Computed values

At the r2SCAN + T-matrix level, Mn incorporated on the C sublattice in 4H-silicon carbide (polytype 4H, k site, charge state +2, 3 unpaired e⁻, off-site relaxation to Mn_i-V_C-like configuration) (remark: not checked against measurements; the defect's scattering is probably a little low; a charged defect's resonance can depend on the cell's size; leaves out scattering by the defect's spin or reorientation) shows a frequency of the lowest phonon-scattering resonance, sharp or broad, determined from scattering phase shifts of 4.0 THz.